Simulation summary

trigonal Ba3Fe2TiO9 [P-3m1] | r2SCAN+U | product of resistivity and electron mean free path along the least favourable axis: 78.1 ×10⁻¹⁶ Ω m² | charge-current spin polarization Pj: 82 %
tetragonal TaVRhIr [I-4m2] | r²SCAN | product of resistivity and electron mean free path along the least favourable axis: 14.1 ×10⁻¹⁶ Ω m²
rhombohedral Sr2Pd7 [R-3m] | r²SCAN | product of resistivity and electron mean free path along the least favourable axis: 19.7 ×10⁻¹⁶ Ω m² | charge-current spin polarization Pj: -7 %
rhombohedral Y2PTe [R3m] | r2SCAN+rVV10 | product of resistivity and electron mean free path along the least favourable axis: 96.3 ×10⁻¹⁶ Ω m²
TiMo2AlC2 MAX phase | r²SCAN | product of resistivity and electron mean free path along the least favourable axis: 32.5 ×10⁻¹⁶ Ω m²
monoclinic La6IrP2S3 [C2/m] | r2SCAN+rVV10 | product of resistivity and electron mean free path along the least favourable axis: 74.0 ×10⁻¹⁶ Ω m²
orthorhombic RhInGa2 [Cmcm] | r²SCAN | product of resistivity and electron mean free path along the least favourable axis: 25.7 ×10⁻¹⁶ Ω m²
orthorhombic BaIn [Cmcm] | r²SCAN | product of resistivity and electron mean free path along the least favourable axis: 69.3 ×10⁻¹⁶ Ω m²
SrCa11 [P6/mmm] | r²SCAN | product of resistivity and electron mean free path along the least favourable axis: 44.5 ×10⁻¹⁶ Ω m² | charge-current spin polarization Pj: 21 %
monoclinic CoRh5 [P2/m] | r²SCAN | product of resistivity and electron mean free path along the least favourable axis: 9.56 ×10⁻¹⁶ Ω m²
orthorhombic YNiGa2 [Cmmm] | r²SCAN | product of resistivity and electron mean free path along the least favourable axis: 49.1 ×10⁻¹⁶ Ω m²
orthorhombic Cr2AsN [Pmmn] | r²SCAN | product of resistivity and electron mean free path along the least favourable axis: 112 ×10⁻¹⁶ Ω m²
BaPd3Sn2 [P6mm] | r²SCAN | product of resistivity and electron mean free path along the least favourable axis: 29.0 ×10⁻¹⁶ Ω m²
tetragonal V5GaB2 [I4/mcm] | r²SCAN | product of resistivity and electron mean free path along the least favourable axis: 24.7 ×10⁻¹⁶ Ω m²
monoclinic La3Ir2In3 [C2/m] | r²SCAN | product of resistivity and electron mean free path along the least favourable axis: 32.0 ×10⁻¹⁶ Ω m²
rhombohedral BaZn3Sn3 [R-3m] | r²SCAN | product of resistivity and electron mean free path along the least favourable axis: 85.5 ×10⁻¹⁶ Ω m²
CaMgZn10 [Pmmm] | r²SCAN | product of resistivity and electron mean free path along the least favourable axis: 15.9 ×10⁻¹⁶ Ω m²
tetragonal PdGa4 [P-421c] | r²SCAN | product of resistivity and electron mean free path along the least favourable axis: 19.0 ×10⁻¹⁶ Ω m²
orthorhombic NiCu [Pmma] | r²SCAN | product of resistivity and electron mean free path along the least favourable axis: 11.8 ×10⁻¹⁶ Ω m²
monoclinic Y2Pd2In3 [C2/m] | r²SCAN | product of resistivity and electron mean free path along the least favourable axis: 18.8 ×10⁻¹⁶ Ω m²
HfAlB4 [Immm] | r²SCAN | product of resistivity and electron mean free path along the least favourable axis: 18.9 ×10⁻¹⁶ Ω m²
monoclinic Ca4Mg2Zn3 [C2/m] | r²SCAN | product of resistivity and electron mean free path along the least favourable axis: 21.7 ×10⁻¹⁶ Ω m²
HfZr9Zn2 [P4/mmm] | r²SCAN | product of resistivity and electron mean free path along the least favourable axis: 27.2 ×10⁻¹⁶ Ω m²
tetragonal Sc5Mg4Ti [P4/mmm] | r²SCAN | product of resistivity and electron mean free path along the least favourable axis: 96.5 ×10⁻¹⁶ Ω m²
MnFe3Co8Ga4 [R-3m] | r²SCAN | product of resistivity and electron mean free path along the least favourable axis: 20.2 ×10⁻¹⁶ Ω m² | charge-current spin polarization Pj: 83 %
BaMn3(BO3)4 [R32] | r2SCAN+U | product of resistivity and electron mean free path along the least favourable axis: 129 ×10⁻¹⁶ Ω m² | charge-current spin polarization Pj: 100 %
MgZr5Zn6 [Immm] | r²SCAN | product of resistivity and electron mean free path along the least favourable axis: 34.6 ×10⁻¹⁶ Ω m²
monoclinic Au7In2SnBi2 [C2/m] | r²SCAN | product of resistivity and electron mean free path along the least favourable axis: 35.8 ×10⁻¹⁶ Ω m²
Y5Cu2Ag [I4/mcm] | r²SCAN | product of resistivity and electron mean free path along the least favourable axis: 29.0 ×10⁻¹⁶ Ω m² | charge-current spin polarization Pj: -22 %
tetragonal PuGa6 [P4/nbm] | r²SCAN | product of resistivity and electron mean free path along the least favourable axis: 41.9 ×10⁻¹⁶ Ω m²
orthorhombic Y4GaSnN [Cmcm] | r²SCAN | product of resistivity and electron mean free path along the least favourable axis: 177 ×10⁻¹⁶ Ω m²
orthorhombic Zr3NiIr2ZnGa2 [Amm2] | r²SCAN | product of resistivity and electron mean free path along the least favourable axis: 37.8 ×10⁻¹⁶ Ω m²